Calculated properties

r2SCAN + T-matrix and Boltzmann transport gives Ge_Zn in zinc-blende ZnSe (q = +2, without phonon-carrier scattering) (remark: this method missed its lab check on dopants that give free carriers; the defect's scattering is probably a little low; the change in the bonds probably reaches beyond the atoms calculated) a lattice thermal conductivity at 300 K (1e17 defects/cm³) of 18.2 W/(m K), a lattice thermal conductivity at 300 K (1e18 defects/cm³) of 18.1 W/(m K), a lattice thermal conductivity at 300 K (1e19 defects/cm³) of 17.7 W/(m K), a lattice thermal conductivity at 300 K (1e20 defects/cm³) of 14.6 W/(m K) and a lattice thermal conductivity at 300 K (1e21 defects/cm³) of 8.40 W/(m K).
r2SCAN predicts that a Zn atom (bonded to 4 O; 3.75 Å from the defect) at an O vacancy holding one H (charge -1; as H on metal; the missing O was bonded to 1 Ga and 3 Zn; nearest metals Zn at 1.7 Å, Ga at 1.7 Å, Zn at 1.8 Å, Zn at 2.1 Å and Zn at 3.7 Å) in gallium zinc oxide (amorphous, 1 Ga per 1 Zn) (remark: not checked against measurements; a learned potential made the glass; it may ionize in a larger cell; metals trap two of the electrons; without the cell's charged background, about 0.2 eV higher per unit of positive charge; with the core hole its sign may differ) has an initial-state Zn 1s binding-energy shift (relative to its element's mean in the defect-free film) of -0.35 eV and an initial-state Zn 1s binding-energy shift (relative to the same atom without the defect) of 0.07 eV.
LAK on r2SCAN geometries predicts that an In atom (bonded to 5 O and 1 H; to 6 O without the defect; 1.87 Å from the defect) at interstitial H (charge -1; as H on metal; nearest metals Ga at 1.8 Å, In at 1.9 Å, Ga at 2.2 Å, Ga at 3.2 Å and Ga at 3.3 Å) in a-InGaZnO (In:Ga:Zn = 1:4:1) (remark: such values missed their lab check, which had only other elements; a learned potential made the glass; usually not the lowest form at this charge; includes a lasting rearrangement of the glass) has a quadrupole coupling C_Q of ¹¹⁵In of -158 MHz.
HSE06-D3(BJ)//r2SCAN+rVV10 predicts that the reaction O-H* + O-GeF3* → (O)2GeF2* + HF (later ligand exchange; following O-H* + GeF4 → O-GeF3* + HF; the grafted Ge is bonded to one O and one OH of the surface) on a-SiO2 surface, OH coverage 4.1 nm⁻² (A = 1.45 nm² per surface cell) (remark: not checked against measurements; one patch of a glass that a learned potential made) has a reaction energy (to the separated products) of 0.52 eV, a reaction energy (to the adsorbed products, before desorption) of 0.38 eV and a desorption energy of the gaseous product of 0.13 eV.
r2SCAN gives an extra Zr atom in amorphous Ru50Ti50 (relaxed from the largest voids, mean over sites) (remark: not checked against measurements; a learned potential made the glass) a solution energy (against bulk Zr) of 0.21 eV and a solution energy at the easiest hop's saddle (against bulk Zr) of 1.51 eV.
r2SCAN on HSE06 geometries predicts that the N_O–La_Zr pair in zircon (ZrSiO4) (charge +1, spin 1/2, about C1 symmetry, nucleus: O with 1 Si at 1.60 Å and 2 Zr at 2.12 to 2.50 Å, 2.28 Å from the atom with the most spin) (remark: a lower, rearranged state exists; in a test radical the isotropic part was over 25% off the all-electron value) has an isotropic ¹⁷O hyperfine coupling a of -31.4 MHz and an axial ¹⁷O hyperfine coupling b (A∥ = a + 2b) of -20.9 MHz.
rev-vdW-DF2 predicts that the band of the Al-C stretch of C bonded to Al and O (one mode per cell) at the reacting site after the step Mo(CO)6 → Mo(CO)5* + CO* on bare Al(111) (1.1 nm² cell) (remark: such values missed their lab check in r2SCAN+rVV10; the product may have lower forms) has a harmonic wavenumber of 377 cm-1.
HSE06 gives the Sc_Zr–N_O pair in monoclinic ZrO2 (charge +1, spin 1/2, on the O site with 3 Zr at a mean 2.09 Å, about C1 symmetry, nucleus: Zr with 6 O at 2.06 to 2.27 Å and 1 N at 2.25 Å, 2.25 Å from the atom with the most spin) a quadrupole coupling eQVzz/h of ⁹¹Zr of 20.8 MHz, a field-gradient asymmetry η of 0.62, a net spin on the atom (in its Voronoi cell) of -0.005 electrons, a net s spin on the atom (in its PAW sphere) of -0.002 electrons, a net p spin on the atom (in its PAW sphere) of -0.001 electrons and a net d spin on the atom (in its PAW sphere) of -0.005 electrons.
r2SCAN gives W on Si's site in 3C-SiC (space group F-43m) (charge +1, 1 unpaired electron) (remark: the force constants are rough) a stretching force constant between W and C (the 4 nearest C) of 16.1 eV/Å².
r2SCAN gives interstitial H in non-crystalline In-Sn oxide of metal ratio In:Sn = 9:1 (simulation cell of 153 atoms, sample ID 4) (remark: a learned potential made the glass; not checked against measurements; the RPA puts such levels lower in energy) a transition level below conduction band (+1/-1, between each charge's most stable site, counting only the hydride at -1) of -1.45 eV and a transition level below conduction band (+1/-1, between each charge's most stable site) of -1.25 eV.
PBEsol ΔSCF on r2SCAN geometries predicts that B on Mg's site next to a vacancy of O in MgO (space group Fm-3m) (charge +1, atom: O with 1 B at 1.43 Å and 4 Mg at 2.15 to 2.25 Å, 1.4 Å from the defect) (remark: such values missed their lab check) has a core-level O 1s binding-energy shift (relative to the perfect crystal) of 1.87 eV.
ωB97X-D3(BJ) predicts that the pre-reactive complex for gas-phase ligand exchange between Ta(CH3)3Cl2 and Ga(CH3)3 to form Ta(CH3)4Cl and Ga(CH3)2Cl (singlet state) has a Ta-Cl distance (bond that the reaction breaks) of 2.58 Å, a Ta-Cl Mayer bond order (bond that the reaction breaks) of 0.61, a Ga-C distance (bond that the reaction breaks) of 2.02 Å, a Ga-C Mayer bond order (bond that the reaction breaks) of 0.81, a Ta-C distance (bond that the reaction forms) of 2.74 Å and a Ta-C Mayer bond order (bond that the reaction forms) of 0.29.
PBEsol gives the band of the rock of CH3 bonded to Ga (2 modes per cell) at the reacting site after the step AlMe2* → AlMe* + Me* (earlier: AlMe3 monomer dissociates at its bond to Me) on pristine amorphous InGaZnO4 (in-plane cell area of 1.2 nm²) (remark: not checked against measurements; one small patch, and a learned potential made the glass; the product may have lower forms; rough, from few k-points) an infrared intensity (per cell, summed over both in-plane directions) of 120 km/mol.
PBE0-D3(BJ)/SMD//B3LYP-D4 gives the reaction of H3PO4 with Al(OH)2(H2O)–AsH2 (model compound for AlAs) that cleaves the Al–As linkage in aqueous solution (3 additional explicit water molecules, 1 M etchant, pathway in which the metal first binds the incoming group) (remark: this method missed its lab check; the metal has fewer neighbors than in many solids, so may react far more easily than its film; the metal may hold too few waters; ωB97M-V's barriers on metals are below measured ones) a Gibbs energy barrier at 25 °C (largest rise from the reactants or any minimum reached first) of 38.8 kJ/mol and a log10 of the Eyring rate per bond in s⁻¹ (25 °C, 1 mol/L of etchant) of 6.0.
DD-r2SCAN gives the Ge_Ga–Fe_Ga pair in β-Ga2O3 (space group C2/m) (most stable geometry for each charge state) (remark: the pair may not be bound; the supercell may bias an open shell's anisotropy; not checked against measurements) a slope of the formation energy with tensile biaxial strain in the (001) plane (charge +2, Fermi level at the valence band top) of 48 meV/% and a slope of the formation energy with tensile strain under uniaxial stress along [100] (charge +2, Fermi level at the valence band top) of 35 meV/%.
LAK on r2SCAN geometries predicts that an In atom (bonded to 5 O; to 6 O without the defect; 4.00 Å from the defect) at an O vacancy (charge +2; the missing O was bonded to 1 Ga and 2 Zn; nearest metals Zn at 2.4 Å, Zn at 2.5 Å, Ga at 3.0 Å, Zn at 3.1 Å and Ga at 3.3 Å) in a-InGaZnO (In:Ga:Zn = 1:1:2) (remark: such values missed their lab check, which had only other elements; a learned potential made the glass) has a quadrupole coupling C_Q of ¹¹⁵In of 171 MHz.
r2SCAN+rVV10 on r2SCAN geometries predicts that interstitial Ru in amorphous La2Hf2O7 (net charge +4, Fermi energy at midgap, cell average over ground-state sites) (remark: not checked against measurements; a learned potential made the glass) has a solution energy (against bulk Ru) of 3.74 eV and a solution energy (against a free Ru atom) of -2.93 eV.
r2SCAN+rVV10 gives the band of the bend of SiH bonded to three Ge (2 modes per cell) at the reacting site before the step Si-H* + SiMe3(NMe2) → Si-SiMe3* + HNMe2 on H:Si0.5Ge0.5(100)-2×1 with both atoms of every dimer singly H-terminated (in-plane cell area of 1.2 nm²) (remark: not checked against measurements; one random arrangement of the alloy) an infrared intensity (per cell, field normal to the surface) of 0.3 km/mol.
r2SCAN+rVV10 gives an O dangling bond (backed by one Al) with added H near the interface of amorphous Al2O3 on monolayer MoS2 (depth in a-Al2O3 = 0.3 Å, relative to interface 2) (remark: one site in one model; includes a wider rearrangement of the stack; a lower structure may be missing; a form with H as a separate proton is probably lower; not checked against measurements) a binding energy (positive if bound) relative to a free H atom (Fermi level at the VBM of monolayer MoS2) of 3.47 eV.
LAK on r2SCAN geometries gives an O atom (bonded to 2 In and 2 Zn at 1.99 to 2.20 Å) in a-InGaZnO (In:Ga:Zn = 5:1:6) (defect-free quenched configuration #7) (remark: such values missed their lab check; a learned potential made the glass) a quadrupole coupling C_Q of ¹⁷O of 2.06 MHz.
HSE06 ΔSCF on HSE06+D3(BJ) geometries predicts that a Hf atom (bonded to 5 O at 2.03 to 2.27 Å and 1 S at 2.48 Å; 2.0 Å from the defect's centre; 2.2 Å into the amorphous HfO2 from the interface) at an O vacancy (charge 0; 1.1 Å into the amorphous HfO2 from the interface) in a stack of amorphous HfO2/monolayer MoS2 stack (remark: atoms' shifts narrowly missed their lab check; one small model of the interface; includes a wider rearrangement of the stack; atoms move off their sites; the frozen core made Hf's shifts 21% too large in test molecules) has a core-level Hf 4f binding-energy shift (relative to the mean line inside the amorphous HfO2 without the defect) of -0.13 eV.
HSE06 on r2SCAN geometries gives a Zn atom (bonded to 3 O; to 4 O without the defect; 1.89 Å from the defect) at an O vacancy (charge 0; the missing O was bonded to 3 In and 1 Zn; nearest metals Zn at 1.9 Å, In at 1.9 Å, In at 2.1 Å, In at 2.3 Å and Ga at 3.3 Å) in a-InGaZnO (In:Ga:Zn = 2:1:3) (remark: such values missed their lab check; a learned potential made the glass) a quadrupole coupling C_Q of ⁶⁷Zn of 20.1 MHz.
r2SCAN+rVV10 predicts that layered hexagonal GaN alloyed with Lu (33.3% of the cation sublattice), flat layers imposed (on a wurtzite-phase (0001) template at -2% epitaxial strain, single quasirandom Ga32Lu16N48 supercell) has a mean Bader charge of Ga of 1.62 e, a mean Bader charge of Lu of 1.94 e and a mean Bader charge of N of -1.73 e.
DD-PBE0 on HSE06 geometries gives Hf on In's site next to Mg on In's site in bixbyite In2O3 (space group Ia-3) (charge +1, spin 1/2, on the In site with 6 O at a mean 2.18 Å and the In site with 6 O at a mean 2.19 Å, about C1 symmetry, nucleus: Hf with 6 O at 2.04 to 2.18 Å, part of the defect, 4.98 Å from the atom with the most spin) a net spin on the atom (in its Voronoi cell) of 0.000 electrons.
PBEsol ΔSCF on r2SCAN+rVV10 geometries gives a surface Ta atom (bonded to 10 Ta, and to 2 C of the adsorbate; level with the adsorbate-free surface's top heavy atom) beside reacted C2H4 (split into C2H2 (on Ta) and 2 × H (on Ta)) on bare Ta(110) slab (areal coverage of 0.81 per square nanometer) (remark: other products may be lower) a core-level Ta 4f7/2 binding energy (from the Fermi level, calibrated to one measured line) of 22.04 eV and a core-level Ta 4f7/2 binding-energy shift (relative to the substrate's own line) of 0.47 eV.
r2SCAN-D4//ωB97X-D3(BJ) predicts that the gas-phase dissociative ionization e⁻ + P(NH2)(OtBu)2 → P(NH2)(OtBu) + OtBu⁺ (rearranged) + 2 e⁻ (remark: not checked against measurements) has a thermochemical threshold energy at 0 K of 9.52 eV.
r2SCAN gives a Si dangling bond (backed by two C and one N) with an added O near the nitrided SiO2/4H-SiC(11-20) interface (0.7 Å from interface 2, 4H-SiC side) (remark: one site in one model; a lower structure may be missing; the same calculation in HSE06 missed its lab check) a transition level above valence band of 4H-SiC (0/-1) of 0.33 eV.
binary-encounter-Bethe (BEB) theory on G0W0 levels//ωB97X-D3(BJ) predicts that gaseous POI2 (name: diiodooxophosphorus) (remark: not checked against measurements) has an electron-impact ionization rate coefficient (Maxwellian electrons, kT = 2 eV) of 6.1e-16 m³/s, an electron-impact ionization rate coefficient (Maxwellian electrons, kT = 3 eV) of 4.6e-15 m³/s, an electron-impact ionization rate coefficient (Maxwellian electrons, kT = 5 eV) of 2.7e-14 m³/s and an electron-impact ionization rate coefficient (Maxwellian electrons, kT = 10 eV) of 1.2e-13 m³/s.
RPBE//rev-vdW-DF2 gives the reaction Al(acac)I* → Al(acac)* + I* on Al/Cu-terminated θ-CuAl2(101) (acac: acetylacetonate) (remark: this method puts whole depositions too far uphill) a reaction energy (each species adsorbed separately) of 0.22 eV.
r2SCAN on r2SCAN+rVV10 geometries gives intact adsorbed iPrOH on hydroxylated wurtzite ZnO(0001), with 5.6 bridging OH per nm² (coverage 0.92 per nm²) (remark: the slab has an unscreened polarization field; at best metastable, as a reacted form is lower; a bond of the surface opens) a shift of the vacuum level by the adsorbate (relative to the adsorbate-free surface) of 0.39 eV.
r2SCAN+rVV10 gives one NH3 molecule in SiN:H (Si-rich, amorphous, H content 13 at.%, model Si52N56H16) (at one cell's bottleneck, in a ring of 10 Si and 6 N atoms, centred 1.33 Å from the nearest atom of the undisturbed glass, closest contact H to H 1.65 Å, at the transition state) (remark: the glass is a bond-switching model; for the intact gas, which may also react with the glass; a lower path may be missing) a harmonic wavenumber of the guest with the glass held still (7th highest mode) of 750 cm-1, a harmonic wavenumber of the guest with the glass held still (8th highest mode) of 620 cm-1, a harmonic wavenumber of the guest with the glass held still (9th highest mode) of 450 cm-1, a harmonic wavenumber of the guest with the glass held still (10th highest mode) of 340 cm-1 and a harmonic wavenumber of the guest with the glass held still (11th highest mode) of 270 cm-1.
r2SCAN with HSE06 band edges gives a vanadium substitutional on In in cubic ordered In0.25Al0.75As (space group P-43m) (alloy with an ordered atomic arrangement) (remark: this method missed its lab check on levels) a zero phonon line (hole capture at charge -1) of 1.70 eV, a relaxation energy (hole capture at charge -1) of 0.16 eV, a mean phonon energy (hole capture at charge -1) of 28 meV, a lower bound on the Huang Rhys factor (hole capture at charge -1) of 5.5, a classical barrier to nonradiative capture (hole capture at charge -1) of 3.78 eV and an emission width at 300 K (hole capture at charge -1) of 0.22 eV.